According to PBE0-D3(BJ)//ωB97X-D3(BJ), the formation of the ZrCl3⁺/Br⁻ ion pair in electron collisions with free ZrCl3Br molecules (remark: not checked against measurements) has an E_th (thermochemical, 0 K) of 8.76 eV.
According to r²SCAN-D4//ωB97X-D3(BJ), the gas-phase dissociative ionization e⁻ + W(vinyl)F5 → W(vinyl)F4 + F⁺ + 2 e⁻ (remark: not checked against measurements) has an E_th (thermochemical, 0 K) of 22.05 eV.